Calculated properties

Crystal & Symmetry & Case & Method & Result \\
\hline
HfNi2Si2 & I4/mmm & -1% biaxial strain in the (001) plane & DFT (PBEsol) & near-Fermi-level density of states (DOS, window half-width ≈ 0.2 eV) 0.546 states/eV per atom; strain energy per atom 1.924 meV atom⁻¹; mean in-plane stress (negative in compression) -2.380 GPa \\
nickel(II) sulfide & No. 225 & under biaxial strain of +1% in the (001) plane & CHGNet 0.3.0 (machine-learned potential) & strain energy per atom 4.780 meV atom⁻¹; mean in-plane stress (negative in compression) 4.260 GPa \\